First-principles data

| compound | case | method | remark | total in-plane IR intensity per cell (both components added) [km/mol] |
|---|---|---|---|---|
| bare silicon (001) surface with a 2×1 reconstruction | band of the scissor of SbH2 bonded to Si (one mode per cell) at the reacting site after the step SbH3(g) → SbH2* + H* (at the two atoms of one dimer (bare Si and bare Si)), 2.4 nm² cell | DFT-PBEsol | not checked against measurements; the product may have lower forms; rough, from few k-points | 51 |